atomic N adsorbed on Ge(110), with one H on each top Ge atom (coverage 0.74 per nm²) was studied in r²SCAN+rVV10 (remark: at best metastable, as a reacted form is lower in r2SCAN+rVV10; a bond of the surface opens), where its shortest adsorbate–surface N–Ge distance equals 1.85 angstrom.